| Crystal | Symmetry | Method | Result |
|---|---|---|---|
| monoclinic MnVS₄ | C2/m, #12 | r2SCAN+rVV10 | Bader partial charge averaged over Mn sites 1.31 e; Bader partial charge averaged over V sites 1.60 e; Bader partial charge averaged over S sites -0.73 e |
| orthorhombic Sc₈InAl₂ | Immm, #71 | r2SCAN meta-GGA | Bader partial charge averaged over Sc sites 1.02 e; Bader partial charge averaged over In sites -2.68 e; Bader partial charge averaged over Al sites -2.73 e |
| Ti6PdGaN2 | Fm-3m | r2SCAN meta-GGA | Bader partial charge averaged over Ti sites 1.34 e; Bader partial charge averaged over Pd sites -2.18 e; Bader partial charge averaged over Ga sites -1.73 e; Bader partial charge averaged over N sites -2.05 e |
| triclinic NaFe₃V₃O₁₂ | P1, #1 | r2SCAN+U | Bader partial charge averaged over Na sites 0.90 e; Bader partial charge averaged over Fe sites 1.84 e; Bader partial charge averaged over V sites 2.30 e; Bader partial charge averaged over O sites -1.11 e |